Computed values

Crystal & Symmetry & Theory & Remark & E_form [eV atom⁻¹] \\
\hline
AlPd3Cu3La2 & P1 & MS-B86bl & doubtful: it includes the strain energy of another functional's geometry & -0.5 \\